vitreous Zr2Al2O7, reaction Al-O + H2 → Al-H + H-O of one molecule with one Al-O bond, at one 1.86 Å bond picked for a low transition state, with the attacked Al bonded to 5 O, and the leaving O to 2 Al and 2 Zr at angles of 90°, 132° and 140° to the bond / r2SCAN+rVV10 (remark: a learned potential made the glass; rough, as the saddle's unstable mode wasn't resolved) / zero-point correction to ETS, with the free gas and the empty glass as reference: 0.20 eV
vitreous Ta3N5, reaction Ta-N + NH3 → Ta-NH2 + H-N of one molecule with one Ta-N bond, at one 2.2 Å bond picked for a low transition state and for a low product, with the attacked Ta bonded to 6 N, and the leaving N to 3 Ta at angles of 94° and 172° to the bond / r2SCAN+rVV10 (remark: a learned potential made the glass; other bonds change too; the attacked bond doesn't fully break) / zero-point correction to ETS, with the free gas and the empty glass as reference: 0.02 eV / ZPE correction to ΔE_rxn (relative to the separated gas molecule and glass): 0.14 eV
α-cristobalite SiO2(101) with single silanols (one OH per surface Si) at 4.9 per nm², reaction O-Co(EtCp)* + H2O → O-Co(OH)* + EtCpH (co-reactant's ligand exchange; following O-H* + Co(EtCp)2 → O-Co(EtCp)* + EtCpH; the grafted Co is bonded to one O and one OH of the surface), 1.63 nm² cell / r2SCAN+rVV10 / zero-point vibrational energy (ZPVE) correction to the TS energy, relative to the separated reactants: -0.04 eV / zero-point vibrational contribution to the energy of reaction, from isolated reactants to isolated products: 0.04 eV